Computed values

When an isolated system of one neutral vanadium atom and one neutral xenon atom (lowest unrestricted SCF solution located) is calculated with scalar-relativistic r2SCAN, the ⟨S²⟩ value at R = 0.7 Å is 3.76, the ⟨S²⟩ value at R = 0.8 Å is 0.75, the ⟨S²⟩ value at R = 0.9 Å is 0.75, the ⟨S²⟩ value at R = 1 Å is 3.76, the ⟨S²⟩ value at R = 1.1 Å is 3.76 and the ⟨S²⟩ value at R = 1.2 Å is 8.77.
When an isolated system of one neutral krypton atom and one neutral strontium atom (lowest unrestricted SCF solution located) is calculated with scalar-relativistic r2SCAN, the ⟨S²⟩ value at R = 0.7 Å is 0.00, the ⟨S²⟩ value at R = 0.8 Å is 0.00, the ⟨S²⟩ value at R = 0.9 Å is 0.00, the ⟨S²⟩ value at R = 1 Å is 2.00, the ⟨S²⟩ value at R = 1.1 Å is 2.00 and the ⟨S²⟩ value at R = 1.2 Å is 6.00.
We ran scalar-relativistic r2SCAN on an isolated system of one neutral titanium atom and one neutral rhodium atom (lowest unrestricted SCF solution located) and found that its ⟨S²⟩ value at R = 1.2 Å is 0.79, its ⟨S²⟩ value at R = 1.3 Å is 0.76, its ⟨S²⟩ value at R = 1.4 Å is 0.76, its ⟨S²⟩ value at R = 1.5 Å is 0.76, its ⟨S²⟩ value at R = 1.6 Å is 0.88 and its ⟨S²⟩ value at R = 1.8 Å is 0.84.
When an isolated system of one neutral silicon atom and one neutral lutetium atom (lowest unrestricted SCF solution located) is calculated with scalar-relativistic r2SCAN, the ⟨S²⟩ value at R = 0.25 Å is 0.77, the ⟨S²⟩ value at R = 0.3 Å is 0.77, the ⟨S²⟩ value at R = 0.35 Å is 3.76, the ⟨S²⟩ value at R = 0.4 Å is 3.76, the ⟨S²⟩ value at R = 0.45 Å is 3.76 and the ⟨S²⟩ value at R = 0.5 Å is 3.76.
We ran scalar-relativistic r2SCAN on an isolated pair of neutral Ge and As atoms (lowest electronic state found, spin-unrestricted) and found that its ⟨S²⟩ value at R = 0.25 Å is 0.75, its ⟨S²⟩ value at R = 0.3 Å is 0.75, its ⟨S²⟩ value at R = 0.35 Å is 0.75, its ⟨S²⟩ value at R = 0.4 Å is 0.75, its ⟨S²⟩ value at R = 0.45 Å is 3.76 and its ⟨S²⟩ value at R = 0.5 Å is 0.75.
When an isolated system of one neutral titanium atom and one neutral chromium atom (lowest unrestricted SCF solution located) is calculated with scalar-relativistic r2SCAN, the ⟨S²⟩ value at R = 1.8 Å is 2.61.
We ran scalar-relativistic r2SCAN on an isolated system of one neutral strontium atom and one neutral rhodium atom (lowest unrestricted SCF solution located) and found that its ⟨S²⟩ value at R = 1.3 Å is 0.75, its ⟨S²⟩ value at R = 1.4 Å is 0.75, its ⟨S²⟩ value at R = 1.5 Å is 0.75, its ⟨S²⟩ value at R = 1.6 Å is 0.75, its ⟨S²⟩ value at R = 1.8 Å is 0.75 and its ⟨S²⟩ value at R = 2 Å is 0.75.
We ran scalar-relativistic r2SCAN on an isolated system of one neutral manganese atom and one neutral bromine atom (lowest unrestricted SCF solution located) and found that its ⟨S²⟩ value at R = 0.6 Å is 2.02, its ⟨S²⟩ value at R = 0.7 Å is 2.01, its ⟨S²⟩ value at R = 0.8 Å is 0.00, its ⟨S²⟩ value at R = 0.9 Å is 2.03, its ⟨S²⟩ value at R = 1 Å is 2.10 and its ⟨S²⟩ value at R = 1.1 Å is 6.01.
We ran scalar-relativistic r2SCAN on an isolated system of one neutral lithium atom and one neutral molybdenum atom (lowest unrestricted SCF solution located) and found that its ⟨S²⟩ value at R = 0.1 Å is 3.75, its ⟨S²⟩ value at R = 0.125 Å is 3.75, its ⟨S²⟩ value at R = 0.15 Å is 3.75, its ⟨S²⟩ value at R = 0.2 Å is 3.75, its ⟨S²⟩ value at R = 0.25 Å is 3.75 and its ⟨S²⟩ value at R = 0.3 Å is 3.75.
When an isolated system of one neutral zinc atom and one neutral indium atom (lowest unrestricted SCF solution located) is calculated with scalar-relativistic r2SCAN, the ⟨S²⟩ value at R = 0.3 Å is 0.76, the ⟨S²⟩ value at R = 0.35 Å is 0.75, the ⟨S²⟩ value at R = 0.4 Å is 0.75, the ⟨S²⟩ value at R = 0.45 Å is 0.76, the ⟨S²⟩ value at R = 0.5 Å is 0.76 and the ⟨S²⟩ value at R = 0.6 Å is 0.76.
We ran scalar-relativistic r2SCAN on an isolated system of one neutral boron atom and one neutral bismuth atom (lowest unrestricted SCF solution located) and found that its ⟨S²⟩ value at R = 1.8 Å is 2.01 and its ⟨S²⟩ value at R = 2 Å is 2.02.
When an isolated system of one neutral selenium atom and one neutral lutetium atom (lowest unrestricted SCF solution located) is calculated with scalar-relativistic r2SCAN, the ⟨S²⟩ value at R = 1.4 Å is 0.75, the ⟨S²⟩ value at R = 1.5 Å is 0.76, the ⟨S²⟩ value at R = 1.6 Å is 0.76, the ⟨S²⟩ value at R = 1.8 Å is 0.75, the ⟨S²⟩ value at R = 2 Å is 0.75 and the ⟨S²⟩ value at R = 2.2 Å is 0.75.
We ran scalar-relativistic r2SCAN on an isolated pair of neutral Sb and Au atoms (lowest electronic state found, spin-unrestricted) and found that its ⟨S²⟩ value at R = 1.5 Å is 2.01, its ⟨S²⟩ value at R = 1.6 Å is 2.01, its ⟨S²⟩ value at R = 1.8 Å is 2.01, its ⟨S²⟩ value at R = 2 Å is 2.01, its ⟨S²⟩ value at R = 2.2 Å is 2.01 and its ⟨S²⟩ value at R = 2.4 Å is 2.01.
When an isolated system of one neutral vanadium atom and one neutral antimony atom (lowest unrestricted SCF solution located) is calculated with scalar-relativistic r2SCAN, the ⟨S²⟩ value at R = 1.2 Å is 6.09, the ⟨S²⟩ value at R = 1.3 Å is 6.06, the ⟨S²⟩ value at R = 1.4 Å is 6.10, the ⟨S²⟩ value at R = 1.5 Å is 6.10, the ⟨S²⟩ value at R = 1.6 Å is 6.11 and the ⟨S²⟩ value at R = 1.8 Å is 2.13.
We ran scalar-relativistic r2SCAN on an isolated pair of neutral Mg and Sr atoms (lowest electronic state found, spin-unrestricted) and found that its ⟨S²⟩ value at R = 0.2 Å is 0.00, its ⟨S²⟩ value at R = 0.25 Å is 0.00, its ⟨S²⟩ value at R = 0.3 Å is 0.00, its ⟨S²⟩ value at R = 0.35 Å is 0.00, its ⟨S²⟩ value at R = 0.4 Å is 0.00 and its ⟨S²⟩ value at R = 0.45 Å is 0.00.
We ran scalar-relativistic r2SCAN on an isolated system of one neutral beryllium atom and one neutral rhodium atom (lowest unrestricted SCF solution located) and found that its ⟨S²⟩ value at R = 0.125 Å is 0.76, its ⟨S²⟩ value at R = 0.15 Å is 0.75, its ⟨S²⟩ value at R = 0.2 Å is 0.75, its ⟨S²⟩ value at R = 0.25 Å is 0.75, its ⟨S²⟩ value at R = 0.3 Å is 0.75 and its ⟨S²⟩ value at R = 0.35 Å is 0.75.
When an isolated system of one neutral lithium atom and one neutral gold atom (lowest unrestricted SCF solution located) is calculated with scalar-relativistic r2SCAN, the ⟨S²⟩ value at R = 0.125 Å is 2.00, the ⟨S²⟩ value at R = 0.15 Å is 2.00, the ⟨S²⟩ value at R = 0.2 Å is 2.00, the ⟨S²⟩ value at R = 0.25 Å is 2.00, the ⟨S²⟩ value at R = 0.3 Å is 2.00 and the ⟨S²⟩ value at R = 0.35 Å is 0.00.
When an isolated system of one neutral calcium atom and one neutral platinum atom (lowest unrestricted SCF solution located) is calculated with scalar-relativistic r2SCAN, the ⟨S²⟩ value at R = 0.7 Å is 0.00, the ⟨S²⟩ value at R = 0.8 Å is 0.00, the ⟨S²⟩ value at R = 0.9 Å is 0.00, the ⟨S²⟩ value at R = 1 Å is 0.00, the ⟨S²⟩ value at R = 1.1 Å is 0.00 and the ⟨S²⟩ value at R = 1.2 Å is 0.00.
When an isolated system of one neutral hafnium atom and one neutral rhenium atom (lowest unrestricted SCF solution located) is calculated with scalar-relativistic r2SCAN, the ⟨S²⟩ value at R = 1.6 Å is 0.75, the ⟨S²⟩ value at R = 1.8 Å is 0.89 and the ⟨S²⟩ value at R = 2 Å is 1.00.
We ran scalar-relativistic r2SCAN on a single gas-phase pair of neutral O atoms (lowest unrestricted SCF solution located) and found that its ⟨S²⟩ value at R = 0.8 Å is 2.00, its ⟨S²⟩ value at R = 0.9 Å is 2.01, its ⟨S²⟩ value at R = 1 Å is 2.01 and its ⟨S²⟩ value at R = 1.1 Å is 2.01.
When an isolated system of one neutral oxygen atom and one neutral yttrium atom (lowest unrestricted SCF solution located) is calculated with scalar-relativistic r2SCAN, the ⟨S²⟩ value at R = 1 Å is 0.75, the ⟨S²⟩ value at R = 1.1 Å is 0.75, the ⟨S²⟩ value at R = 1.2 Å is 0.75, the ⟨S²⟩ value at R = 1.3 Å is 0.75, the ⟨S²⟩ value at R = 1.4 Å is 0.75 and the ⟨S²⟩ value at R = 1.5 Å is 0.75.
We ran scalar-relativistic r2SCAN on an isolated system of one neutral vanadium atom and one neutral mercury atom (lowest unrestricted SCF solution located) and found that its ⟨S²⟩ value at R = 1.3 Å is 8.76, its ⟨S²⟩ value at R = 1.4 Å is 8.76, its ⟨S²⟩ value at R = 1.5 Å is 8.76, its ⟨S²⟩ value at R = 1.6 Å is 8.76, its ⟨S²⟩ value at R = 1.8 Å is 8.76 and its ⟨S²⟩ value at R = 2 Å is 8.76.
When an isolated pair of neutral Mn and Pb atoms (lowest electronic state found, spin-unrestricted) is calculated with scalar-relativistic r2SCAN, the ⟨S²⟩ value at R = 0.8 Å is 0.79, the ⟨S²⟩ value at R = 0.9 Å is 0.76, the ⟨S²⟩ value at R = 1 Å is 3.76, the ⟨S²⟩ value at R = 1.1 Å is 8.76, the ⟨S²⟩ value at R = 1.2 Å is 2.04 and the ⟨S²⟩ value at R = 1.3 Å is 1.82.
We ran scalar-relativistic r2SCAN on an isolated system of one neutral chlorine atom and one neutral germanium atom (lowest unrestricted SCF solution located) and found that its ⟨S²⟩ value at R = 0.5 Å is 3.76, its ⟨S²⟩ value at R = 0.6 Å is 0.78, its ⟨S²⟩ value at R = 0.7 Å is 0.76, its ⟨S²⟩ value at R = 0.8 Å is 0.76, its ⟨S²⟩ value at R = 0.9 Å is 0.76 and its ⟨S²⟩ value at R = 1 Å is 0.76.
We ran scalar-relativistic r2SCAN on an isolated system of one neutral hydrogen atom and one neutral zinc atom (lowest unrestricted SCF solution located) and found that its ⟨S²⟩ value at R = 1.2 Å is 0.76, its ⟨S²⟩ value at R = 1.3 Å is 0.76 and its ⟨S²⟩ value at R = 1.4 Å is 0.76.
We ran scalar-relativistic r2SCAN on an isolated system of one neutral sulfur atom and one neutral ruthenium atom (lowest unrestricted SCF solution located) and found that its ⟨S²⟩ value at R = 0.25 Å is 2.18, its ⟨S²⟩ value at R = 0.3 Å is 2.46, its ⟨S²⟩ value at R = 0.35 Å is 2.03, its ⟨S²⟩ value at R = 0.4 Å is 2.03, its ⟨S²⟩ value at R = 0.45 Å is 2.03 and its ⟨S²⟩ value at R = 0.5 Å is 2.01.
When an isolated system of one neutral tungsten atom and one neutral mercury atom (lowest unrestricted SCF solution located) is calculated with scalar-relativistic r2SCAN, the ⟨S²⟩ value at R = 0.45 Å is 0.00, the ⟨S²⟩ value at R = 0.5 Å is 2.01, the ⟨S²⟩ value at R = 0.6 Å is 2.01, the ⟨S²⟩ value at R = 0.7 Å is 2.30, the ⟨S²⟩ value at R = 0.8 Å is 6.01 and the ⟨S²⟩ value at R = 0.9 Å is 6.01.
We ran scalar-relativistic r2SCAN on an isolated system of one neutral silicon atom and one neutral cesium atom (lowest unrestricted SCF solution located) and found that its ⟨S²⟩ value at R = 0.6 Å is 3.76, its ⟨S²⟩ value at R = 0.7 Å is 3.76, its ⟨S²⟩ value at R = 0.8 Å is 3.77, its ⟨S²⟩ value at R = 0.9 Å is 3.77, its ⟨S²⟩ value at R = 1 Å is 3.77 and its ⟨S²⟩ value at R = 1.1 Å is 3.77.
When an isolated system of one neutral xenon atom and one neutral rhenium atom (lowest unrestricted SCF solution located) is calculated with scalar-relativistic r2SCAN, the ⟨S²⟩ value at R = 1.5 Å is 3.77, the ⟨S²⟩ value at R = 1.6 Å is 3.77, the ⟨S²⟩ value at R = 1.8 Å is 3.78, the ⟨S²⟩ value at R = 2 Å is 3.77, the ⟨S²⟩ value at R = 2.2 Å is 8.78 and the ⟨S²⟩ value at R = 2.4 Å is 8.78.
When an isolated system of one neutral manganese atom and one neutral ruthenium atom (lowest unrestricted SCF solution located) is calculated with scalar-relativistic r2SCAN, the ⟨S²⟩ value at R = 2 Å is 5.41.
When an isolated system of one neutral beryllium atom and one neutral iron atom (lowest unrestricted SCF solution located) is calculated with scalar-relativistic r2SCAN, the ⟨S²⟩ value at R = 0.8 Å is 2.02, the ⟨S²⟩ value at R = 0.9 Å is 2.04, the ⟨S²⟩ value at R = 1 Å is 2.06, the ⟨S²⟩ value at R = 1.1 Å is 2.07, the ⟨S²⟩ value at R = 1.2 Å is 2.15 and the ⟨S²⟩ value at R = 1.3 Å is 2.26.
When an isolated system of one neutral chlorine atom and one neutral gold atom (lowest unrestricted SCF solution located) is calculated with scalar-relativistic r2SCAN, the ⟨S²⟩ value at R = 0.7 Å is 0.06, the ⟨S²⟩ value at R = 0.8 Å is 0.00, the ⟨S²⟩ value at R = 0.9 Å is 0.00, the ⟨S²⟩ value at R = 1 Å is 0.00, the ⟨S²⟩ value at R = 1.1 Å is 0.00 and the ⟨S²⟩ value at R = 1.2 Å is 0.00.